First-principles data

Calculations on the (110) triclinic Pb$_7$S$_5$Se$_2$ surface (P$\bar{1}$, no. 2) (film 8.2 angstroms in thickness) with LAK (remark: doubtful: it includes the strain energy of another functional's geometry) yield a surface energy of 0.3 J/m2.